(100)-oriented antiperovskite Sr3GeO surface in Pnma, 14.2 Å thick film
functional: HISS+SOC
conduction band minimum below the vacuum level: 1.58 eV

(110)-oriented ordered PbS0.2Se0.8 surface in I4/m, 13.6 Å thick film
functional: rSCAN
conduction band minimum below the vacuum level: 3.62 eV

ordered HfS1.5Se0.5 in P21/m, free-standing 2D crystal, 3 layers thick
functional: MGGAC
remark: doubtful
conduction band minimum below the vacuum level: 5.27 eV

ordered PtS0.5Se1.5, neutral vacant Pt site (VPt) (next to 2 S and 4 Se) in a sheet, 24 atoms per supercell
functional: MS2
conduction band minimum below the vacuum level: 4.89 eV

SrI2 in R-3m, free-standing 2D crystal, 3 layers thick
functional: r²SCAN+D3(BJ)
conduction band minimum below the vacuum level: 2.61 eV

Ac2SiBr2, neutral Si-on-Br antisite in a sheet, 35-atom cell
functional: HSE06
remark: doubtful
conduction band minimum below the vacuum level: 3.75 eV

rhombohedral As2Te3, free-standing 2D crystal, 2 layers thick
functional: HSE06+D3
conduction band minimum below the vacuum level: 4.23 eV

MgSnO2 in Pmm2, free-standing 2D crystal, 2 layers thick
functional: SCAN+rVV10
remark: doubtful
conduction band minimum below the vacuum level: 2.14 eV

Zn2NBr in Pna21, (100) surface, 9.3 Å film
functional: SOGGA
conduction band minimum below the vacuum level: 3.96 eV

(110)-oriented Si surface in Ia-3, 9.3 Å film with H-terminated surfaces
functional: HSE06
conduction band minimum below the vacuum level: 3.86 eV

(001)-oriented Ca2LaSbO6 surface in P21/c, 16.5 Å thick film
functional: HSE06
remark: doubtful: the cells may differ in a second way, such as a distortion that only some of them made, so their differences needn't come from the stated change
conduction band minimum below the vacuum level: 1.02 eV

(001)-oriented TlMnCl3 surface in Pnma, 14.4 Å thick film
functional: HSE06
conduction band minimum below the vacuum level: 3.26 eV

(110)-oriented NiMoO4 surface in Cmcm, 9.4 Å thick film
functional: r²SCAN+rVV10
remark: doubtful
conduction band minimum below the vacuum level: 4.26 eV

ZrP2O6F2 in P-3m1, free-standing 2D crystal, layer count 1
functional: LDA
conduction band minimum below the vacuum level: 3.97 eV

In3Al2NP4 in Cm, (010) surface, 5.9 Å film
functional: HSE06
conduction band minimum below the vacuum level: 4.30 eV

(100)-oriented Mg2CdZn2Se5 surface in Imm2, 6.2 Å thick film
functional: r2SCAN
conduction band minimum below the vacuum level: 3.44 eV

(010)-oriented BaScAuS3 surface in P21/m, 9.8 Å thick film
functional: r²SCAN+rVV10
conduction band minimum below the vacuum level: 3.81 eV

YSc2In2N5 in I4/mmm, (110) surface, 4.6 Å film
functional: HSE06
conduction band minimum below the vacuum level: 3.18 eV

(001)-oriented Na3Ca2BiO6 surface in Fddd, 14.9 Å thick film
functional: LDA
conduction band minimum below the vacuum level: 2.60 eV

Zr3S2Se4, free-standing 2D crystal
functional: mBEEF
conduction band minimum below the vacuum level: 5.27 eV

ZrSe2Cl2, F substituting for Cl in a sheet, 25% F
functional: PBEsol
conduction band minimum below the vacuum level: 4.34 eV

Ga6Se5S, free-standing 2D crystal
functional: r²SCAN+D3(BJ)-ATM
remark: doubtful
conduction band minimum below the vacuum level: 3.61 eV

SrScCuTe3 in Cmcm, (110) surface, 12.1 Å film
functional: GAM
conduction band minimum below the vacuum level: 3.65 eV

(010)-oriented In5NP3As surface in Cm, 4.0 Å thick film
functional: LDA
conduction band minimum below the vacuum level: 3.97 eV

(010)-oriented In4GaP4As surface in Imm2, 8.2 Å thick film
functional: HISS
conduction band minimum below the vacuum level: 3.82 eV

(11-20)-oriented Ga3AlAs3Sb surface in R3m, 4.1 Å thick film
functional: HSEsol
conduction band minimum below the vacuum level: 3.53 eV

TiSnPtS6 in R3, free-standing 2D crystal, layer count 1
functional: HSEsol
remark: doubtful
conduction band minimum below the vacuum level: 5.38 eV

Rb2NaCrF6 in Fm-3m, (110) surface, 5.9 Å film
functional: PBEsol
conduction band minimum below the vacuum level: 2.23 eV

Cs2TeCl4Br2 in I4/mmm, (100) surface, 7.5 Å film
functional: PBEsol+D3(BJ)
conduction band minimum below the vacuum level: 3.64 eV

(100)-oriented θ-Al2O3 surface, 17.2 Å thick film
functional: PBEsol
conduction band minimum below the vacuum level: 2.52 eV
lab value: Al2O3 (amorphous): electron affinity = 3 eV

Bi2Sb4S4Te5 in Cm, free-standing 2D crystal, 2 layers thick
functional: r²SCAN+D3(BJ)
conduction band minimum below the vacuum level: 4.59 eV

(010)-oriented ordered AlAs0.4Sb0.6 surface in Cm, 4.2 Å thick film
functional: HSE12s
conduction band minimum below the vacuum level: 3.61 eV